Formula, Space group, Theory, Computed extent of unoccupied surface states into the band gap [eV], Computed in-gap extent of occupied surface states above the bulk VBM [eV], Computed energy range of the band gap covered by surface states [eV]
Mg2CaAsP, Pnma, a search for surface states (r2SCAN), 0.45, 0.14, 0.59